Simulation summary

According to ωB97M-V without VV10//ωB97X-D3(BJ), gaseous CH2FBr (name: bromofluoromethane) has a net dipole moment of 1.73 D and an average static electronic dipole polarizability of 5.62 Å^3.